Computed values

| crystal | symmetry | case | functional | theoretical band gap [eV] |
|---|---|---|---|---|
| NiVO₄ | C2/c | - | PBEsol+DMFT | 0.33 |
| (1 0 0) Ni₇As₂Te surface | I4/mmm | thickness t = 5.7 Å | HSE06 | 0.00 |
| Co3Ni2Si5 | P4/mmm | - | HISS | 0.00 |
| Sr3GeO | Pnma | (100) surface, 14.2 Å film | HSE06 | 0.32 |
| MgLaRhSi₂ | F222 | - | PBEsol+DMFT | 0.00 |
| (0 1 0) Y₅ZrSb₆ surface | C2/m | thickness t = 19.3 Å | HSEsol | 0.00 |
| (1 0 0) CaPd₂Sn surface | Pna2₁ | thickness t = 7.5 Å | HSE06 | 0.00 |
| (1 1 0) CdZnS₂ surface | I4̄2d | thickness t = 7.9 Å | HSE06 | 3.05 |
| (0 0 1) Y₂OS₂ surface | P2₁/c | thickness t = 13.4 Å | LDA | 2.37 |
| barium platinate (BaPtO₃) | P6₃mc | - | HSE06 | 3.82 |
| Ta2Rh3 | Fdd2 | - | HSE06 | 0.00 |
| (112̄0) Li₄ZnN₂ surface | R3̄m | thickness t = 3.6 Å | LDA | 1.13 |